Calculated properties

| Compound | Space group | System | Theory | Result |
|---|---|---|---|---|
| Zr5Bi | Cmmm | - | r2SCAN | bulk modulus 94 GPa |
| HfZr₄O | C2/c | (113̄)-oriented surface | r2SCAN+rVV10 | work function 3.43 eV |